crystal, case, method, remark, result
α-cristobalite SiO2(101) with 4.9 single silanols per nm², "reaction O-SiI3* + H2O → O-SiI2(OH)* + HI (co-reactant's ligand exchange; following O-H* + SiI4 → O-SiI3* + HI; the grafted Si is bonded to one O of the surface), 1.63 nm² cell", r²SCAN+rVV10, not checked against measurements, "E(pre-reaction complex) − E(surface) − E(gas-phase reactant) -0.76 eV; net energy change from isolated reactants to isolated products -0.43 eV; E_rxn at the preferred site among those considered (non-interacting reactants to non-interacting products) -0.59 eV; ΔE (separated reactants → adsorbed products, before desorption) -0.96 eV; desorption energy of the gas-phase product 0.53 eV"
clean germanium (001) surface with a 2×1 reconstruction, "reaction PH2C(CH3)3(g) → PHC(CH3)3* + H* (dissociative adsorption) at neighbouring atoms of two dimers in one row (bare Ge and bare Ge), 2.56 nm² cell", HSE06-D3(BJ)//r²SCAN+rVV10, not checked against measurements, "adsorption energy before reaction, E(adsorbed) − E(separated) -1.69 eV; E_rxn (product vs. separated reactants) -1.53 eV"
β-Si3N4(0001) with 6.0 F and 6.0 NH per nm², "etch step (*N)SiF3 + COF2(g) → *N(COF) + SiF4(g) (COF2 breaking the last Si-N back bond; once the site has reacted with 2 HF), 1.50 nm² cell", rev-vdW-DF2//r²SCAN+rVV10, not checked against measurements, "E_ads = E(surface + reactant) − E(surface) − E(reactant) -0.33 eV; net energy change from isolated reactants to isolated products -0.90 eV; rxn energy (sep. reactants → sep. products, best site found) -1.09 eV; energy of the adsorbed products relative to the separated reactants -1.17 eV"
F-terminated Si(110) with one F per top-layer Si atom, "etch step (*Si)SiF3 + Br(g) → *Si• + SiBrF3(g) (Br• breaking the last Si-Si back bond; once the site has reacted with 2 F2), 1.25 nm² cell", HSE06-D3(BJ)//r²SCAN+rVV10 with a CCSD(T) cluster correction, not checked against measurements; without the halogen atom's spin-orbit coupling, E_ads of the reactant prior to reaction (more negative = stronger binding) -0.15 eV